DFT results

fluorinated m-HfO$_{2}$(-111) at a coverage of 18.3 F atoms nm⁻², O atom (bonded to C, and to Hf of the surface) of intact adsorbed acetone, surface coverage 0.76 nm⁻²; r²SCAN ΔSCF on r²SCAN+rVV10 geometries (remark: not checked against measurements; the surface is metastable, as it has a lower form; a bond of the surface opens); core-level O 1s binding-energy shift (relative to O bonded to C in gaseous acetone) 1.64 eV; initial-state part of the O 1s shift (relative to O bonded to C in gaseous acetone) 3.16 eV; final-state (screening) part of the O 1s shift (relative to O bonded to C in gaseous acetone) -1.52 eV